Calculated properties

amorphous In2O3, O atom (bonded to 4 In at 2.14 to 2.21 Å), undefected host, quenched structure no. 5 by LAK on r2SCAN geometries (remark: such values missed their lab check; a learned potential made the glass) => nuclear quadrupole coupling constant C_Q of ¹⁷O 1.45 MHz
amorphous oxide of In and Ga in the atomic ratio 1:5, O atom (bonded to 3 Ga; 3.05 Å from the defect) at an O vacancy holding one H (charge -1; as H on metal; the missing O was bonded to 1 In and 2 Ga; nearest metals Ga at 1.7 Å, In at 1.9 Å, Ga at 2.1 Å, Ga at 3.1 Å and Ga at 3.6 Å) by LAK on r2SCAN geometries (remark: such values missed their lab check; a learned potential made the glass; metals trap two of the electrons, and in HSE06 such forms are almost never as stable as charge +1) => nuclear quadrupole coupling constant C_Q of ¹⁷O 5.15 MHz
amorphous In-Ga-Zn oxide (In:Ga:Zn = 2:3:1), O atom (bonded to 1 In and 2 Ga; 3.22 Å from the defect) at an O vacancy (charge +2; the missing O was bonded to 2 In and 2 Zn; nearest metals In at 1.8 Å, Zn at 2.0 Å, Zn at 2.3 Å, In at 3.0 Å and Ga at 3.3 Å) by HSE06 on r2SCAN geometries (remark: such values missed their lab check; a learned potential made the glass) => nuclear quadrupole coupling constant C_Q of ¹⁷O 5.68 MHz
amorphous oxide of In and Zn in the atomic ratio 5:1, O atom (bonded to 4 In at 2.05 to 2.30 Å), undefected host, quenched structure no. 3 by r2SCAN with semicore states (remark: such values missed their lab check; a learned potential made the glass) => nuclear quadrupole coupling constant C_Q of ¹⁷O 2.21 MHz
amorphous InGaZnO4, O atom (bonded to 1 In, 2 Ga and 1 Zn; 3.59 Å from the defect) at interstitial H (charge -1; as H on metal; nearest metals Ga at 1.7 Å, Zn at 1.7 Å, Zn at 2.7 Å, Ga at 3.3 Å and Ga at 3.3 Å) by r2SCAN (remark: such values missed their lab check; a learned potential made the glass; usually not the lowest form at this charge; includes a lasting rearrangement of the glass) => nuclear quadrupole coupling constant C_Q of ¹⁷O 2.73 MHz, EFG asymmetry parameter η 0.78
amorphous oxide of In and Ga in the atomic ratio 2:1, O atom (bonded to 1 In and 2 Ga; 2.55 Å from the defect) at an O vacancy holding one H (charge -1; as H on metal; the missing O was bonded to 4 In; nearest metals In at 2.1 Å, In at 2.2 Å, In at 2.3 Å, In at 2.4 Å and Ga at 2.7 Å) by r2SCAN (remark: such values missed their lab check; a learned potential made the glass; it may ionize in a larger cell; metals trap two of the electrons, and in HSE06 such forms are almost never as stable as charge +1) => nuclear quadrupole coupling constant C_Q of ¹⁷O 5.28 MHz, EFG asymmetry parameter η 0.28
amorphous oxide of Ga and Zn in the atomic ratio 1:2, O atom (bonded to 2 Ga and 1 Zn at 1.84 to 1.95 Å) (the higher in coupling of 2 such), undefected host, quenched structure no. 4 by r2SCAN with semicore states (remark: such values missed their lab check; a learned potential made the glass) => nuclear quadrupole coupling constant C_Q of ¹⁷O 6.30 MHz
amorphous InGaZnO_x (In/Ga/Zn molar ratio 5/1/6), O atom (of a hydroxyl; neighbours Zn at 2.04 Å (which has 4 O), Ga at 2.15 Å (5 O), In at 2.31 Å (5 O); H at 0.967 Å; 0.97 Å from the defect) at interstitial H (charge -1; as a hydroxyl; nearest metals Zn at 2.5 Å, Zn at 2.6 Å, Ga at 2.7 Å, In at 2.7 Å and In at 2.8 Å) by LAK on r2SCAN geometries (remark: such values missed their lab check; a learned potential made the glass; it may ionize in a larger cell; metals trap two of the electrons, and in HSE06 such forms are almost never as stable as charge +1; includes a lasting rearrangement of the glass) => nuclear quadrupole coupling constant C_Q of ¹⁷O -6.92 MHz, EFG asymmetry parameter η 0.37
amorphous InGaZnO_x (In/Ga/Zn molar ratio 4/1/1), O atom (bonded to 1 In, 1 Ga and 1 Zn; 2.80 Å from the defect) at an O vacancy holding two H (charge 0; as two H on metals; the missing O was bonded to 3 In; nearest metals In at 2.1 Å, In at 2.2 Å, In at 2.2 Å, In at 3.0 Å and In at 3.4 Å) by r2SCAN (remark: such values missed their lab check; a learned potential made the glass) => nuclear quadrupole coupling constant C_Q of ¹⁷O 4.45 MHz, EFG asymmetry parameter η 0.49
amorphous In-Ga-Zn oxide (In:Ga:Zn = 3:1:1), O atom (bonded to 3 In and 1 Ga; 3.02 Å from the defect) at an O vacancy holding two H (charge +2; as one H on metal and a hydroxyl; the missing O was bonded to 3 In and 1 Zn; nearest metals In at 2.1 Å, In at 2.2 Å, Zn at 2.7 Å, In at 2.7 Å and Zn at 2.9 Å) by LAK on r2SCAN geometries (remark: such values missed their lab check; a learned potential made the glass) => nuclear quadrupole coupling constant C_Q of ¹⁷O -1.02 MHz
amorphous InGaZnO_x (In/Ga/Zn molar ratio 1/4/1), O atom (bonded to 1 In, 1 Ga and 1 Zn; 3.23 Å from the defect) at interstitial H (charge -1; as H on metal; nearest metals Ga at 1.6 Å, Ga at 1.6 Å, Ga at 2.5 Å, Ga at 3.1 Å and Ga at 3.3 Å) by HSE06 on r2SCAN geometries (remark: such values missed their lab check; a learned potential made the glass; usually not the lowest form at this charge; includes a lasting rearrangement of the glass; the sign means little, as η is near 1) => nuclear quadrupole coupling constant C_Q of ¹⁷O 4.22 MHz
amorphous In-Ga oxide (In:Ga = 3:1), O atom (neighbours Ga at 1.87 Å (which has 4 O), Ga at 2.12 Å (5 O), In at 2.16 Å (4 O), In at 2.38 Å (5 O); 2.46 Å from the defect) at interstitial H (charge -1; as H on metal; nearest metals In at 1.9 Å, In at 2.0 Å, Ga at 2.7 Å, In at 3.2 Å and In at 3.2 Å) by LAK on r2SCAN geometries (remark: such values missed their lab check; a learned potential made the glass; usually not the lowest form at this charge; includes a lasting rearrangement of the glass; the sign means little, as η is near 1) => nuclear quadrupole coupling constant C_Q of ¹⁷O 2.50 MHz, EFG asymmetry parameter η 0.91
amorphous oxide of In and Ga in the atomic ratio 1:2, O atom (bonded to 2 In and 1 Ga at 1.84 to 2.17 Å), undefected host, quenched structure no. 7 by LAK on r2SCAN geometries (remark: such values missed their lab check; a learned potential made the glass) => nuclear quadrupole coupling constant C_Q of ¹⁷O 3.80 MHz
amorphous InGaZnO_x (In/Ga/Zn molar ratio 3/2/1), O atom (bonded to 2 In and 1 Ga; 2.79 Å from the defect) at an O vacancy holding one H (charge +1; as H on metal; the missing O was bonded to 1 In and 2 Ga; nearest metals Ga at 1.7 Å, Ga at 2.1 Å, In at 2.5 Å, Ga at 3.0 Å and Zn at 3.6 Å) by LAK on r2SCAN geometries (remark: such values missed their lab check; a learned potential made the glass) => nuclear quadrupole coupling constant C_Q of ¹⁷O 5.25 MHz
amorphous oxide of In and Zn in the atomic ratio 1:5, O atom (bonded to 1 In and 3 Zn; 3.15 Å from the defect) at an O vacancy holding one H (charge +1; as H on metal; the missing O was bonded to 4 Zn; nearest metals Zn at 1.9 Å, Zn at 2.0 Å, Zn at 2.0 Å, Zn at 2.6 Å and In at 3.0 Å) by HSE06 on r2SCAN geometries (remark: such values missed their lab check; a learned potential made the glass) => nuclear quadrupole coupling constant C_Q of ¹⁷O 2.47 MHz
amorphous oxide of Ga and Zn in the atomic ratio 1:1, O atom (bonded to 2 Ga and 2 Zn at 1.85 to 2.15 Å) (the lower in coupling of 2 such), undefected host, quenched structure no. 3 by r2SCAN with semicore states (remark: such values missed their lab check; a learned potential made the glass) => nuclear quadrupole coupling constant C_Q of ¹⁷O -2.75 MHz
amorphous oxide of In and Zn in the atomic ratio 2:1, O atom (bonded to 2 In and 2 Zn at 1.95 to 2.15 Å), undefected host, quenched structure no. 7 by r2SCAN with semicore states (remark: such values missed their lab check; a learned potential made the glass) => nuclear quadrupole coupling constant C_Q of ¹⁷O 1.72 MHz
amorphous oxide of Ga and Zn in the atomic ratio 2:1, O atom (bonded to 2 Ga and 2 Zn; 2.10 Å from the defect) at interstitial H (charge +1; as a hydroxyl; nearest metals Ga at 2.3 Å, Zn at 2.6 Å, Zn at 2.6 Å, Ga at 3.0 Å and Zn at 3.3 Å) by r2SCAN (remark: such values missed their lab check; a learned potential made the glass; the sign means little, as η is near 1) => nuclear quadrupole coupling constant C_Q of ¹⁷O -3.42 MHz, EFG asymmetry parameter η 0.92
amorphous oxide of In and Zn in the atomic ratio 1:2, O atom (bonded to 1 In and 3 Zn; 3.47 Å from the defect) at interstitial H (charge -1; as H on metal; nearest metals Zn at 1.6 Å, In at 2.2 Å, Zn at 2.4 Å, Zn at 3.1 Å and In at 3.3 Å) by LAK on r2SCAN geometries (remark: such values missed their lab check; a learned potential made the glass; usually not the lowest form at this charge) => nuclear quadrupole coupling constant C_Q of ¹⁷O 2.22 MHz
amorphous InGaZnO_x (In/Ga/Zn molar ratio 1/3/6), O atom (bonded to 1 In and 3 Zn; 3.55 Å from the defect) at interstitial H (charge -1; as H on metal; nearest metals Zn at 1.7 Å, Zn at 1.9 Å, Zn at 2.0 Å, Zn at 3.1 Å and Zn at 3.4 Å) by r2SCAN (remark: such values missed their lab check; a learned potential made the glass; usually not the lowest form at this charge; includes a lasting rearrangement of the glass) => nuclear quadrupole coupling constant C_Q of ¹⁷O 4.44 MHz, EFG asymmetry parameter η 0.56
amorphous InGaZnO_x (In/Ga/Zn molar ratio 1/1/2), O atom (bonded to 2 Ga and 1 Zn; 3.02 Å from the defect) at interstitial H (charge -1; as a hydroxyl; nearest metals Zn at 2.5 Å, Ga at 2.5 Å, Zn at 2.6 Å, Ga at 2.7 Å and Zn at 2.8 Å) by r2SCAN (remark: such values missed their lab check; a learned potential made the glass; metals trap two of the electrons, and in HSE06 such forms are almost never as stable as charge +1; includes a lasting rearrangement of the glass) => nuclear quadrupole coupling constant C_Q of ¹⁷O 3.62 MHz, EFG asymmetry parameter η 0.62
amorphous Ga2O3, O atom (bonded to 3 Ga; 2.86 Å from the defect) at interstitial H (charge -1; as H on metal; nearest metals Ga at 1.5 Å, Ga at 2.6 Å, Ga at 2.6 Å, Ga at 2.7 Å and Ga at 3.4 Å) by HSE06 on r2SCAN geometries (remark: such values missed their lab check; a learned potential made the glass; usually not the lowest form at this charge) => nuclear quadrupole coupling constant C_Q of ¹⁷O 6.23 MHz
amorphous Ga-Zn oxide (Ga:Zn = 5:1), O atom (neighbours Ga at 1.84 Å (which has 4 O), Ga at 1.95 Å (4 O), Ga at 2.09 Å (4 O); 1.99 Å from the defect) at an O vacancy (charge +2; the missing O was bonded to 3 Ga; nearest metals Ga at 1.7 Å, Ga at 2.4 Å, Ga at 2.7 Å, Ga at 2.9 Å and Ga at 3.2 Å) by r2SCAN (remark: such values missed their lab check; a learned potential made the glass) => nuclear quadrupole coupling constant C_Q of ¹⁷O 6.47 MHz, EFG asymmetry parameter η 0.58
amorphous InGaZnO_x (In/Ga/Zn molar ratio 2/1/3), O atom (bonded to 2 In and 2 Zn; 2.98 Å from the defect) at an O vacancy (charge 0; the missing O was bonded to 1 In, 1 Ga and 1 Zn; nearest metals Ga at 1.7 Å, Zn at 1.7 Å, In at 2.2 Å, In at 3.0 Å and Zn at 3.3 Å) by r2SCAN (remark: such values missed their lab check; a learned potential made the glass) => nuclear quadrupole coupling constant C_Q of ¹⁷O -3.18 MHz, EFG asymmetry parameter η 0.87